Calculated properties

AgAsF<sub>6</sub> [P-31c]; r2SCAN; energy spacing of the two uppermost valence bands: 0.00 eV